First-principles data

When an O atom (of a hydroxyl; neighbours Ga at 1.91 Å (which has 4 O), Ga at 1.94 Å (5 O); H at 0.997 Å; 1.0 Å from the defect) at interstitial H (charge +1; as a hydroxyl; nearest metals Ga at 2.4 Å, Ga at 2.5 Å, Ga at 2.5 Å, Zn at 2.6 Å and In at 3.1 Å) in amorphous In-Ga-Zn oxide (In:Ga:Zn = 1:3:2) (1 eV broadening, energy scale calibrated to ZnO's measured peak) is calculated with LAK with a full core hole on r2SCAN geometries (remark: not checked against measurements; a learned potential made the glass), the X-ray absorption cross section at the single peak of the oxygen K edge is 1.49 Mb. When an O atom (bonded to 1 In and 3 Zn; 2.91 Å from the defect) at an O vacancy holding one H (charge -1; as H on metal; the missing O was bonded to 1 In and 2 Zn; nearest metals Zn at 1.9 Å, Zn at 2.0 Å, In at 2.4 Å, In at 2.7 Å and Zn at 2.8 Å) in amorphous oxide with a metal composition of In:Ga:Zn = 5:1:6 is calculated with HSE06 on r2SCAN geometries (remark: such values missed their lab check; a learned potential made the glass; metals trap two of the electrons, and in HSE06 such forms are almost never as stable as charge +1), the NQCC C_Q for ¹⁷O is 1.16 MHz. We ran ωB97X-D3(BJ) on the gas-phase abstraction Ta(CH3)3Cl2 + H → Ta(CH2)(CH3)2Cl2 + H2 and found that its Ta Hirshfeld charge (first product) is 0.65 e, its length of the hydrogen–hydrogen bond formed in the second reaction product is 0.76 angstrom and its Mayer bond index for the second product's new H-H bond is 1.00. When an O atom (in C13H17HfO; bonded to C and Hf) of reacted Hf(MeCp)2Me(OMe) (split into C13H17HfO (on O) and CH3 (on Cu)) on clean Cu2O(111) (areal coverage of 0.81 per square nanometer) is calculated with r2SCAN ΔSCF on r2SCAN+rVV10 geometries (remark: not checked against measurements; another termination may be more stable; the surface is metastable, as it has a lower form; includes a rearrangement of the slab; other products may be lower; less sure, as electrons probably drifted into a level that the hole pulls down), the core-level O 1s binding-energy shift (relative to O bonded to C and Hf in gaseous Hf(MeCp)2Me(OMe)) is -0.06 eV and the final-state (screening) part of the O 1s shift (relative to O bonded to C and Hf in gaseous Hf(MeCp)2Me(OMe)) is -1.50 eV. We ran r2SCAN (VASP) on Ga substituting for B at the (111) coherent twin boundary in cubic BAs (F-43m) (rotation twin, q = 0) (remark: not checked against measurements; no larger than its uncertainty) and found that its change in the fault energy per 1% of sites (of the B sites, estimated for a dilute random solution) is 0.0 mJ/m². We ran r2SCAN+rVV10 on rev-vdW-DF2 geometries on an ordered monolayer of the silanetriol C6H8O3Si (O-H* + R-Si(OH)3 → O-Si(OH)2R* + H2O, R = phenyl) on hydroxylated rutile SnO2(110), with 4.7 terminal OH and 4.7 bridging OH per nm² (remark: not checked against measurements; sensitive to the slab's thickness; the silanes aren't cross-linked; a small difference, which magnifies errors; at one density or more, includes a rearrangement of the surface) and found that its differential reaction energy per molecule from 3.11 to 4.66 molecules/nm² (negative = favorable) is 0.0 eV. We ran r2SCAN on a Ga atom (bonded to 4 O; to 5 O without the defect; 2.04 Å from the defect) at an O vacancy holding one H (charge +1; as H on metal; the missing O was bonded to 1 In and 2 Ga; nearest metals Ga at 2.0 Å, In at 2.1 Å, Ga at 2.2 Å, Ga at 3.1 Å and In at 3.6 Å) in amorphous oxide with a metal composition of In:Ga:Zn = 1:4:1 (remark: not checked against measurements; a learned potential made the glass; without the cell's charged background, about 0.2 eV higher per unit of positive charge; with the core hole its sign may differ) and found that its initial-state Ga 1s core-level shift (CLS) from the mean Ga binding energy in the defect-free film is -0.35 eV and its Ga 1s BE shift (initial state only, same atom, defective minus pristine) is 0.16 eV. When the reaction MoCp2Cl2* → MoCp2Cl* + Cl* on Mo(110) precovered with 9.1 NH per nm² (1.75 nm² cell) is calculated with optB88-vdW//rev-vdW-DF2 (remark: the same calculation in rev-vdW-DF2 missed its lab check on clean surfaces' barriers; the layer rearranges into a higher form than its reference, and a lower one may exist; an adsorbed state may be short-lived; the layer has a lower arrangement that the search missed), the energy barrier for the surface reaction from the adsorbed initial state is 0.07 eV.